A surface Ru atom (bonded to 2 H and 9 Ru; level with the adsorbate-free surface's top heavy atom; one of 3 alike) beside reacted Mo(NtBu)2(NMe2)2 (turned into C12H31MoN4 (with H from the slab, with no bond to the surface)) on 1 ML H(fcc)/Ru(0001) (coverage 0.63 per nm²) was studied in PBEsol ΔSCF on r2SCAN+rVV10 geometries (remark: its lab check passed, but had no case like this; other products may be lower), where its Ru 3d5/2 BE (vs. E_F, one-point calibration to experiment) equals 279.72 eV and its ΔBE(Ru 3d5/2) vs. the substrate peak equals -0.28 eV.
Within r2SCAN+rVV10, gadolinium-doped Hf0.5Zr0.5O2 in the polar Pca2_1 phase, Gd on 12.5% of cation sites with compensating V_O on 3.12% of O sites ((001) film at 0% biaxial strain, one quasi-random Hf14Zr14Gd4O62 cell, lowest unconstrained path found for polarization reversal in 32 formula units) (remark: 4f levels left out) is found to have a V_TS per cation of 34.76 Å³ and a theoretical energy band gap (at the transition state) of 4.1 eV.
Within LAK on r2SCAN geometries, an O atom (bonded to 3 In and 1 Zn; to 3 In without the defect; 3.63 Å from the defect) at interstitial H (charge -1; as a hydroxyl; nearest metals In at 2.5 Å, In at 2.7 Å, In at 2.8 Å, Ga at 2.8 Å and Ga at 2.9 Å) in amorphous indium gallium zinc oxide with an atomic ratio of In:Ga:Zn = 10:1:1 (remark: such values missed their lab check; a learned potential made the glass; it may ionize in a larger cell; metals trap two of the electrons, and in HSE06 such forms are almost never as stable as charge +1) is found to have a ¹⁷O quadrupolar coupling constant C_Q of 3.51 MHz.
Within r2SCAN ΔSCF on HSE06 geometries, a Ga atom (bonded to 3 O at 1.78 to 1.89 Å and 1 N at 1.96 Å; bonded to the added N; 4.2 Å into the amorphous InGaZnO4 from the interface) at an O vacancy with added N (charge +4; spin moment 1 μB; 3.4 Å into the amorphous InGaZnO4 from the interface) in a stack of a-Al2O3 on a-InGaZnO4 (remark: atoms' shifts narrowly missed their lab check; one small model of the interface; the mean of any spin-split line; includes a wider rearrangement of the stack; an unsure alignment; atoms move off their sites; the defect has rebonded away from its first site) is found to have a Ga 2p chemical shift from the average binding energy in the bulk-like region of the amorphous InGaZnO4 in the absence of the defect of 0.77 eV.